Crystal; Case; Functional; Quadrupole coupling eQVzz/h of ⁶⁷Zn [MHz]; Net spin on the atom (in its Voronoi cell) [electrons]
zinc oxide (ZnO); (N_O–N_O) defect complex, charge -1, spin 1/2, about Cs symmetry, nucleus: Zn with 2 N at 1.95 to 1.96 Å and 2 O at 2.01 Å, 1.95 Å from the atom with the most spin; r2SCAN on HSE06 geometries; 2.53; 0.067